formula & symmetry & system & method & calculated bandgap [eV] \\
\hline
Ni2CoSe4 & C2/m & - & r²SCAN & 0.00 \\
triclinic PdSe$_2$Br$_6$ & #2 & start: r²SCAN & GW (G0W0@r2SCAN) & 2.44 \\
tetragonal GdMg$_3$Tl$_4$ intermetallic & #123 & - & r²SCAN & 0.00 \\
monoclinic CuPSe$_4$ & #15 & - & r²SCAN & 0.85 \\
hexagonal ZnBaOTe & #186 & - & HSE & 2.93 \\
KNaCu2O4 & Pmmn & - & HSE & 2.71 \\
hexagonal thorium rhodium antimonide (ThRhSb) & #186 & - & r²SCAN & 0.00 \\
CaYbS2 & P4/mmm & - & r²SCAN & 0.00 \\
orthorhombic strontium magnesium hydride (SrMgH$_4$) & #36 & - & GGA-PBE & 2.74 \\
tetragonal barium silver telluride (BaAg$_2$Te$_2$) & #139 & - & HSEsol & 1.28 \\
In2HfCl6 & Fm-3m & - & r2SCAN+rVV10 & 3.49 \\
matlockite-type YOCl & - & - & r²SCAN & 5.61 \\
monoclinic potassium bismuth bromide (K$_3$BiBr$_6$) & #14 & - & HSE & 4.44 \\
orthorhombic lanthanum bismuth thorium selenide (LaBiThSe$_2$) & #62 & - & HSE & 0.00 \\
RbMoReAs2 & Amm2 & - & HSE & 0.50 \\
RbAuI2 & P2/m & - & HSE & 3.51 \\